Task: estimate the DFT-r2SCAN result for B4 Hf1 W3 (Pmm2).
Answer: λep 0.559 and mean free path of electrons at 300 K 6.250 nm